trigonal Ca$_4$Mg$_3$H$_{14}$ (#157), neutral Mg vacancy, 63-atom simulation cell, with respect to the elemental phases
functional: MACE-MPA-0 (machine-learned potential)
defect formation energy: 2.59 eV

Ca2Pd3Ag (P63/mmc), neutral Ag vacancy, 36-atom cell, from the pure elements
functional: SOGGA11
remark: doubtful: it includes the strain energy of another functional's geometry
defect formation energy: 0.84 eV

CaTiO3 (R-3), neutral O interstitial, 40-atom cell, from the pure elements
functional: DFT (PBEsol)
defect formation energy: 0.98 eV

cubic Fe$_3$As (#223), neutral Fe vacancy, 32-atom simulation cell, Fe-rich chemical potentials
functional: DFT (PBEsol)
defect formation energy: 0.55 eV